DFT results

Within a hydrogen-like model (on r²SCAN's band mass), F incorporated on the O sublattice in ZnInAlO₄ (Cmcm, #63) (remark: a hydrogen-like estimate) is found to have a defect's deepest level by HSE06, from the nearer band edge of 0.03 eV and a dopant donor level below the conduction-band bottom, by HSE06 of 0.03 eV.
Si incorporated on the Al sublattice in Al₂WO₆ (P3̄1m, #162) was studied in the study of a defect in HSE06 (with r²SCAN's lattice and size correction), where its defect's deepest level by HSE06, from the nearer band edge equals 0.63 eV and its Si's donor level below the conduction-band bottom, by HSE06 equals 0.63 eV.
Ge incorporated on the Al sublattice in MgAl₂SiN₄ (I4̄2m, #121) was studied in a hydrogen-like model (on r²SCAN's band mass) (remark: a hydrogen-like estimate), where its defect's deepest level by HSE06, from the nearer band edge equals 0.08 eV and its dopant donor level below the conduction-band bottom, by HSE06 equals 0.08 eV.
Within the study of a defect in HSE06 (with r²SCAN's lattice and size correction), V on Zn's site in wurtzite ZnO (P63mc) is found to have a defect's deepest level by HSE06, from the nearer band edge of 1.18 eV.
Br incorporated on the Te sublattice in CsCl-type SrTe (Pm3̄m, #221) was studied in a hydrogen-like model (on r²SCAN+rVV10's band mass) (remark: a hydrogen-like estimate), where its defect's deepest level by HSE06, from the nearer band edge equals 0.01 eV and its Br's donor level below the conduction-band bottom, by HSE06 equals 0.01 eV.
Within the study of a defect in HSE06 (with r²SCAN+rVV10's lattice and size correction), Ti on Ge's site in Bi4GeS7 (P-3m1) is found to have a defect's deepest level by HSE06, from the nearer band edge of 0.48 eV.
A S monovacancy in BaYCuS₃ (Cmcm, #63) was studied in the study of a defect in HSE06 (with r²SCAN's lattice and size correction), where its defect's deepest level by HSE06, from the nearer band edge equals 0.91 eV.
Within a hydrogen-like model (on r²SCAN's band mass), La on Ca's site in Ca3GeO (Pnma) (remark: a hydrogen-like estimate) is found to have a defect's deepest level by HSE06, from the nearer band edge of 0.00 eV and a La's donor level below the conduction-band bottom, by HSE06 of 0.00 eV.